DFT results

At the r2SCAN level, Ti3Hf2C4 in C2/m shows a formation energy of -0.94 eV per atom.
At the r2SCAN level, Ba3SbN in Imma (spin polarisation off) shows a formation energy of -1.03 eV per atom.
At the r2SCAN+rVV10 level, Cd4SiS6 in Cc shows a formation energy of -0.80 eV per atom.
According to r2SCAN, FeVAs2 in Pmc2_1 has a formation energy of -0.34 eV per atom.
At the r2SCAN level, HfWSi in Pnma shows a formation energy of -0.66 eV per atom.
At the r2SCAN+rVV10 level, AlIn15Sb16 in Cm shows a formation energy of -0.19 eV per atom.
According to r2SCAN, barium hexafluorohafnate (BaHfF6) in Cmme has a formation energy of -4.18 eV per atom.
According to r2SCAN+rVV10, ZnMg2Se2S in Cmc2_1 has a formation energy of -1.29 eV per atom.
According to r2SCAN, CrB-type tantalum monoboride has a formation energy of -0.88 eV per atom.
At the r2SCAN level, AgTaS3 in Cmcm shows a formation energy of -0.80 eV per atom.
According to HSEsol, ZnBi8Ca8K7Cl48 in P1 has a formation energy of -1.77 eV per atom.
According to r2SCAN, Nb6C5 in Pmmm has a formation energy of -0.64 eV per atom.